ωB97M-V//ωB97X-D3(BJ) predicts that the gas-phase dissociation MoHCl2⁻ → MoCl2 + H⁻ (remark: not checked against measurements) has a dissociation energy at 0 K of 4.16 eV.
HSE06 at r2SCAN's lattice predicts that the Si–vacancy complex (Si_Ga–V_In) in IGZO (InGaZnO4) (space group P2/m) (Ga and Zn ordered in rows, charge -2, C1 symmetry, local vibrational mode: the highest of 4, mainly a stretch of O-Si) (remark: its lab check passed, but had no case like this) has a harmonic wavenumber of 925 cm-1.
detailed balance with unit sticking on r2SCAN+rVV10//rev-vdW-DF2 predicts that SiCl3OH on tetragonal MoSi2(112) with Si termination (remark: the same calculation in rev-vdW-DF2 missed its lab check on binding energies) has a log10 of the desorption rate constant in s⁻¹ (200 °C) of 11.2, a log10 of the desorption rate constant in s⁻¹ (300 °C) of 12.1 and a log10 of the desorption rate constant in s⁻¹ (400 °C) of 12.7.
B2GP-PLYP-D3(BJ)//ωB97X-D3(BJ) gives the gas-phase dissociative ionization e⁻ + HfCp(NMe2) → Hf(NMe2) + Cp⁺ + 2 e⁻ (remark: not checked against measurements) a thermochemical threshold energy at 0 K of 12.44 eV.
PBEsol ΔSCF on r2SCAN+rVV10 geometries gives an O atom (bonded to P, and to Hf of the surface) of intact adsorbed BuPO3H2 on hydroxylated monoclinic HfO2(-111) surface (2.3 terminal OH/nm², 2.3 bridging OH/nm²) (areal coverage of 0.76 per square nanometer) (remark: not checked against measurements; at best metastable, as a reacted form is lower) a core-level O 1s binding-energy shift (relative to O bonded to P in gaseous BuPO3H2) of -0.36 eV.
r2SCAN-D4//ωB97X-D3(BJ) predicts that the gas-phase dissociative ionization e⁻ + Al(NMe2) → Al⁺ + NMe2 + 2 e⁻ (remark: not checked against measurements) has a thermochemical threshold energy at 0 K of 9.69 eV.
rev-vdW-DF2 gives the reaction Mo(CH2CHCH2)Cp(CO)2* + O* → Mo(CH2CHCH2)Cp(CO)* + CO2* on Mo(321) (remark: this method puts whole depositions too far uphill) a reaction energy (each species adsorbed separately) of 0.51 eV.
rev-vdW-DF2//r2SCAN+rVV10 predicts that acetone adsorbed on bare α-MoO3(010) (molecular adsorption, coverage 0.77 nm⁻²) has an adsorption energy (negative if bound) of -0.41 eV.
GGA-PBEsol gives a rutile TiO2 supercell (8 formula units) with 1 Zr substituting for Ti (single-domain (001) film, -2% epitaxial strain, C2/m phase, parent rutile axes a ≤ b, T = 0 K, fixed strain) (remark: the same calculation in r2SCAN+rVV10 missed its lab check; functionals disagree on whether it's polar; undoped rutile TiO2 comes out much too soft) a lowest principal static permittivity of 125, a middle principal static permittivity of 157 and a highest principal static permittivity of 422.
HSE06 gives Cr on Ga's site in wurtzite GaN (space group P63mc) (charge +1, spin 1, about C3v symmetry, nucleus: Ga with 4 N at 1.93 to 1.99 Å, 3.2 Å from the atom with the most spin, mean of 6 alike) a quadrupole coupling eQVzz/h of ⁶⁹Ga of 15.0 MHz, a field-gradient asymmetry η of 0.17, a net spin on the atom (in its Voronoi cell) of 0.007 electrons, a net s spin on the atom (in its PAW sphere) of 0.003 electrons and a net p spin on the atom (in its PAW sphere) of 0.005 electrons.
ωB97M-V//ωB97X-D3(BJ) gives gaseous OsH⁻ (anion of: osmium monohydride) (remark: a ground state's spin is unsure) a ground-state spin multiplicity of 3.
transition-state theory on r2SCAN+rVV10 predicts that the reaction GeH2* → Ge* + H2(g) (elimination from an adsorbed fragment; the group's H leaves with one of its own H atoms) bridging the two atoms of one dimer (Ge and Ge) on otherwise clean Ge(001)-2×1 (2.56 nm² cell) (remark: not checked against measurements; the surface rearranged as it relaxed) has a log10 of the rate constant of crossing the barrier in s⁻¹ (300 °C) of 4.0, a log10 of the rate constant of crossing the barrier in s⁻¹ (400 °C) of 5.4 and a log10 of the rate constant of crossing the barrier in s⁻¹ (500 °C) of 6.4.
RPBE//rev-vdW-DF2 gives the step in which adsorbed CH3C(CH2)CHC(CH3)CH2O and adsorbed O react to give adsorbed CH3C(CH)CHC(CH3)CH2O and adsorbed OH on Ru(10-11) (remark: not checked against measurements) a reaction energy (each species adsorbed separately) of 0.15 eV.
HSE06 predicts that the Au interstitial in β-silicon nitride (charge -2, spin 1/2, about Cs symmetry, nucleus: Si with 5 N at 1.73 to 2.05 Å, 3.58 Å from the atom with the most spin) (remark: this charge is never the stable one) has a net spin on the atom (in its Voronoi cell) of 0.012 electrons, a net s spin on the atom (in its PAW sphere) of 0.001 electrons, a net p spin on the atom (in its PAW sphere) of 0.005 electrons and a net d spin on the atom (in its PAW sphere) of 0.003 electrons.
r2SCAN+rVV10//rev-vdW-DF2 gives the reaction Ir(acac)(CO)2(g) + 5/2 H2(g) → Ir(s) + 4 CO(g) + 3 CH4(g) (acac: acetylacetonate) (remark: this method missed its lab check, putting depositions too far uphill) an electronic reaction energy of 1.28 eV, a reaction free energy with each gas at 1 bar (200 °C) of -1.38 eV, a reaction free energy with each gas at 1 bar (300 °C) of -1.93 eV and a reaction free energy with each gas at 1 bar (400 °C) of -2.47 eV.
RPBE on r2SCAN geometries predicts that a W dopant on a Ni site in nickel monosilicide (NiSi) (space group Pnma) (remark: not checked against measurements) has a solution energy (against bulk W and bulk Ni) of 1.81 eV.
RPBE//rev-vdW-DF2 predicts that SiBr2I2* → SiBr2I* + I* on the Si-terminated Mo3Si(110) surface (remark: not checked against measurements) has a reaction energy (each species adsorbed separately) of -0.58 eV.
RPBE//rev-vdW-DF2 predicts that the reaction Al(CH3CH(CH3)O)(N(CH3)2)2* → Al(CH3CH(CH3)O)(N(CH3)2)* + N(CH3)2* on Al-terminated Al3Ti(110) (remark: this method puts whole depositions too far uphill) has a reaction energy (each species adsorbed separately) of -0.35 eV.
rev-vdW-DF2 gives Rh(acac)3 adsorbed on Rh(111) precovered with 0.6 acac per nm² (1.57 nm² cell, acac: acetylacetonate) (remark: this method missed its lab check on clean surfaces) an adsorption energy (negative if bound) of -2.49 eV and a change in adsorption energy from the clean surface (positive if weaker) of -0.05 eV.
transition-state theory on rev-vdW-DF2//r2SCAN+rVV10 gives the reaction Mo(PhEt)2 → Mo(PhEt)* + PhEt* (Mo(PhEt)2 = bis(ethylbenzene)molybdenum) at a full inhibitor layer of acetylacetone (enol) (bound by Hacac → C5H7O2* + ½ H2; 3.4 per nm²), less one molecule per cell, on bare TiN(100) surface (lateral cell area 1.78 nm², under 10 Pa of gas) (remark: not checked against measurements; from a constrained structure, not a true saddle; its electronic state is in doubt; the final products' energy is unknown; with estimated vibrations) a log10 of the net rate per site in s⁻¹, ignoring competing reactions (150 °C) of -62.2, a log10 of the net rate per site in s⁻¹, ignoring competing reactions (250 °C) of -50.6 and a log10 of the net rate per site in s⁻¹, ignoring competing reactions (350 °C) of -42.8.
r²SCAN predicts that HfO2 (polar orthorhombic Pca2₁) doped with Ba on 3.12% of the cation sublattice and charge-balanced by vacancies on 1.56% of O sites ((001) thin film, in-plane biaxial strain 0%, one Hf31BaO63 quasirandom supercell, homogeneous ferroelectric switching with the path passing through the tetragonal polymorph) (remark: not checked against measurements; the tetragonal structure is distorted) has a switching barrier of 73.4 meV per formula unit, an energy of the reversed state relative to the start, with the dopants left in place of 50.3 meV per formula unit and a spontaneous polarization (half the charge switched along c) of 46.7 μC/cm².
B3LYP-D4/C-PCM gives the first intermediate in the aqueous cleavage of the Si-N bond of Si(OH)2-NH in the ring Si(OH)2NH(SiH2NH)2 (a cluster model of silicon nitride) by water (helped by H3PO4) (3 further explicit waters, etchant at 1 mol/L, associative path; at this point: adduct) a Si-N distance (bond to the leaving group) of 1.729 Å.
PBEsol ΔSCF on r2SCAN+rVV10 geometries gives a surface Al atom (bonded to 3 N, and to O of the adsorbate; 0.1 Å above the adsorbate-free surface's top heavy atom) beside reacted MoO2Cl2 (split into ClMoO2 (on Al and N) and Cl (on Al)) on bare AlN(10-10) surface (areal coverage of 1.08 per square nanometer) (remark: its lab check passed, but had no case like this; its calibration, in a metal, may not carry over; other products may be lower) a core-level Al 2p3/2 binding energy (from the vacuum level of the adsorbate-free surface, calibrated to one measured line) of 78.25 eV.
r2SCAN-D4//PBE0-D3(BJ) gives the gas-phase reaction MoI4 + H2 → MoHI3 + HI (remark: not checked against measurements; the saddle lies below the separated products; oxidative addition wasn't searched) an activation enthalpy at 298 K (one step, from separated reactants) of 125.3 kJ/mol.
CCSD(T)//ωB97X-D3(BJ) predicts that the gas-phase dissociative ionization e⁻ + SbCl2(SMe) → SbCl(SMe) + Cl⁺ + 2 e⁻ (remark: not checked against measurements) has a thermochemical threshold energy at 0 K of 16.28 eV.
r2SCAN+rVV10 predicts that monoclinic P21/c Hf0.5Zr0.5O2 doped with 6.25% Sn on the cation sites (on a (111) polar-phase template at 0% epitaxial strain, in its own energetically favored orientation, one Hf15Zr15Sn2O64 quasirandom configuration) (remark: the monoclinic phase is strongly distorted) has a mean Bader charge of Sn of 2.60 e, a mean Bader charge of Hf of 2.73 e, a mean Bader charge of Zr of 2.69 e and a mean Bader charge of O of -1.35 e.
ωB97M-V//ωB97X-D3(BJ) predicts that Li(OAc)⁻(g) → Li(g) + OAc⁻(g) (remark: not checked against measurements; more diffuse functions might bind the anion more) has a dissociation energy at 0 K of 2.04 eV.
r2SCAN+rVV10 predicts that an individual Cl2 molecule on an unsupported graphene monolayer containing a single-ring six-vacancy cluster with 6 N_C substitutions on its rim (remark: r2SCAN+rVV10 missed its lab check on the few such cases measured) has an energy relative to the free gas (at the transition state for passing through) of 0.78 eV, an adsorption energy (in its physisorption well, negative if bound) of -0.400 eV, an energy relative to the free gas (in its well within the opening) of 0.237 eV, a barrier to pass through the sheet from its physisorption well of 1.18 eV and a barrier from its well within the opening to the highest point of its way through of 0.54 eV.
GGA-PBEsol gives Al solute substituting for W at the edge dislocation with Burgers vector 1/2⟨111⟩ in tungsten (W) (space group Im-3m) (b = 1/2⟨111⟩, ξ ∥ ⟨112⟩, (110) glide plane, defect repeated periodically every 7.7 Å along the line) (remark: the same calculation in r2SCAN missed its lab check) a binding energy to the dislocation (positive if they attract) of 0.71 eV.
r2SCAN+rVV10 predicts that lone tin atom on a free-standing one-layer h-BN membrane with a 21.8° pentagon/heptagon tilt grain boundary of the N-N bonded type (at the site where it settles coming from above, 96 atoms per repeat unit of the sheet) (remark: the cell has a second, opposite boundary) has a highest filled level relative to the vacuum (on the atom's side) of -5.26 eV and a lowest empty level relative to the vacuum (on the atom's side) of -3.01 eV.
ωB97M-V//ωB97X-D3(BJ) gives gaseous AlH2(NHMe) (name: dihydrido(methylamido)aluminium) (remark: the ion is at best metastable) a Al 3p share of the extra electron's orbital in the relaxed anion of 65 %, a Al 3s share of the extra electron's orbital in the relaxed anion of 12 %, a N 2p share of the extra electron's orbital in the relaxed anion of 8 %, a H 1s share of the extra electron's orbital in the relaxed anion of 6 %, a share of the extra electron's orbital in the relaxed anion that lies outside the free atoms' occupied shells of 10 % and a root-mean-square radius of the extra electron's orbital in the relaxed anion of 2.5 Å.
DD-r2SCAN predicts that a Mo dopant on a Si site in β-silicon carbide (ground-state configuration in each charge state) (remark: not checked against measurements) has a lowest principal value of the elastic dipole (positive if it expands the crystal) (charge +1, Fermi level at the valence band top) of 7.8 eV, a middle principal value of the elastic dipole (positive if it expands the crystal) (charge +1, Fermi level at the valence band top) of 7.8 eV and a highest principal value of the elastic dipole (positive if it expands the crystal) (charge +1, Fermi level at the valence band top) of 10.9 eV.